{"formula": "C₆Cl₄BrNO", "sg": "P2₁", "xc": "HLE16", "remark": "doubtful", "average electronic part of the relative permittivity": 2.873, "long-wavelength refractive index n_∞ averaged over polarisation directions": 1.695}